Simulation summary

manganese titanium telluride (Mn2TiTe4) (space group C2/m)
functional: r2SCAN+rVV10
G: 27 GPa
E: 69 GPa

ScRu2Sn intermetallic (space group Fm-3m)
functional: r2SCAN+rVV10
G: 93 GPa
E: 240 GPa